We ran DFT-r2SCAN on La3AsO3 (C2/m) and found that its mean electron mass is 1.40 m_e.

When NaLi$_2$ScBr$_6$ (C2, no. 5) is calculated with r2SCAN+rVV10, the mean electron mass is 5.20 m_e.

We ran DFT-r2SCAN on PbPt(PO$_4$)$_2$ (C2/m, no. 12) and found that its mean electron mass is 1.10 m_e.

When K3In3RuO8 (R-3m) is calculated with DFT-r2SCAN, the mean electron mass is 8.60 m_e.